Computed values

Task: estimate the r2SCAN+rVV10 result for SrPbBr3Cl (space group Pmm2).
Answer: formation energy from the elements -1.98 eV atom⁻¹